DFT results

According to GW (G₀W₀@PBEsol), hexagonal HfSiC₂ (P6₃mc, hexagonal) has a theoretical energy band gap of 1.46 eV.

According to rSCAN, δ′-niobium mononitride (+2% biaxial strain in the (0001) plane) has a theoretical energy band gap of 0.00 eV. Measurements on unstrained NbN (phase not stated) find a band gap of 0 eV (a metal, no gap).